formula  symmetry  system  method  remark  ω_max(Γ) [1/cm]
AgCoO2  R-3m, No. 166  +1.5% strain along the [0001] axis, no transverse cell relaxation  CHGNet 0.3.0+D3(BJ) (machine-learned potential)  without LO-TO splitting  458
AgHF2  R-3m, No. 166  -  PBE+D4  without LO-TO splitting  1462